First-principles data

Compound	Case	Functional	Remark	log10 of the reaction rate per free site in s⁻¹ from the gas phase at 1 Torr and 250 °C	log10 of the reaction rate per free site in s⁻¹ from the gas phase at 1 Torr and 600 °C	log10 of the rate constant in s⁻¹ for reaction from the adsorbed state at 25 °C	log10 of the rate constant in s⁻¹ for reaction from the adsorbed state at 250 °C	log10 of the rate constant in s⁻¹ for reaction from the adsorbed state at 600 °C
α-cristobalite SiO2(101) with 4.9 single silanols per nm²	etch step (*O)3Si(NH2) + H2O(g) → (*O)3Si(OH) + NH3(g) (H2O replacing NH2), 1.63 nm² cell	transition-state theory on r2SCAN+rVV10	this method missed its lab check on barriers	-4.1	-1.3	-9.8	0.2	5.5